Measurements on WO3 (P21/c) find a formation enthalpy of -843.5 kJ/mol. At the HSE06 level, WO3 [Pc] shows a formation enthalpy of -2.11 eV per atom. At the r2SCAN level, VBO4 [I4_1/amd] shows a formation enthalpy of -2.34 eV per atom. According to r2SCAN, MgNiSc6O12 [R-3] has a formation enthalpy of -3.32 eV per atom. At the r2SCAN level, Pb4Hf3TiO12 [Pc] shows a formation enthalpy of -2.70 eV per atom. At the r2SCAN level, Co5CdIn10 [Pm] shows a formation enthalpy of 0.09 eV per atom. According to r2SCAN, Li2LaScMg2Sb4 [P-3m1] has a formation enthalpy of -0.88 eV per atom. According to r2SCAN, ZnGa2GeN4 [Pmn2_1] has a formation enthalpy of -0.48 eV per atom. At the r2SCAN level, BeAl4Te7 [C2] shows a formation enthalpy of -0.54 eV per atom. Experimentally, TaC (Fm-3m) has a formation enthalpy of -146.5 kJ/mol (298 K). According to r2SCAN+rVV10, TaC [P6_3/mmc] has a formation enthalpy of -0.71 eV per atom. According to r2SCAN+rVV10, CsTl3Sn4S6 [R3] has a formation enthalpy of -0.51 eV per atom. According to r2SCAN, Cs2TlCuVTe4 [C2] has a formation enthalpy of -0.70 eV per atom. According to r2SCAN, VZn2 [P6_3/mmc] has a formation enthalpy of -0.09 eV per atom. At the r2SCAN level, Ba3Hg5 [P6_3/mcm] shows a formation enthalpy of -0.43 eV per atom. According to HSE06, Li2CdPO3N [Pmn2_1] has a formation enthalpy of -1.69 eV per atom. At the PBEsol level, YbTc2 [P6_3/mmc] shows a formation enthalpy of -0.03 eV per atom. At the r2SCAN level, Gd2SbO2 [Cmce] shows a formation enthalpy of -2.90 eV per atom.